Simulation summary

Within r2SCAN+rVV10, a slab model of the orthorhombic Pca21 ZrO<sub>2</sub> (011) surface (free-standing, 6 cation layers) (polar c axis, bare surfaces) (remark: not checked against measurements; includes the effect of the field from its faces' net charge; it may have no barrier to the lower form; only metastable) is found to have a slab energy in excess of the bulk crystal divided by the total area of both surfaces of 2.008 J/m^2, an excess energy over the monoclinic bulk crystal (space group P21/c) of 825.2 meV per cation and an E − E<sub>min</sub> (E<sub>min</sub>: lowest energy found for this film) of 198 meV per cation.